Calculated properties

| compound | space group | theory | mean hole effective mass m$_h$* [mₑ] |
|---|---|---|---|
| tausonite (SrTiO$_3$) | - | r2SCAN, averaged at 300 K | 1.84 |
| LiCdSb | Pnma, #62 | r2SCAN+rVV10, averaged at 300 K | 0.38 |
| Mg$_2$SnS$_4$ | I$\bar{4}$, #82 | r2SCAN, averaged at 300 K | 1.69 |
| rock-salt BaS | Fm$\bar{3}$m, #225 | r2SCAN, averaged at 300 K | 0.91 |
| K$_2$FeGaTe$_4$ | I$\bar{4}$2m, #121 | r2SCAN+rVV10, averaged at 300 K | 2.08 |
| HgSbO$_3$ | P$\bar{3}$1m, #162 | r2SCAN, averaged at 300 K | 0.81 |
| NaNbS$_2$ | P6$_3$/mmc, #194 | r2SCAN+rVV10, averaged at 300 K | 0.65 |
| YZnPO | R$\bar{3}$m, #166 | r2SCAN, averaged at 300 K | 0.496 |